First-principles data

| Crystal | Space group | System | Theory | Remark | Segregation energy (on the site nearest the fault plane, negative if bound) [eV] | Segregation energy (on the lowest site near the fault, negative if bound) [eV] |
|---|---|---|---|---|---|---|
| CdTe | F-43m | Zn on Cd's site at the intrinsic stacking fault on (111), charge 0 | PBEsol on r2SCAN geometries | not checked against measurements | 0.011 | 0.002 |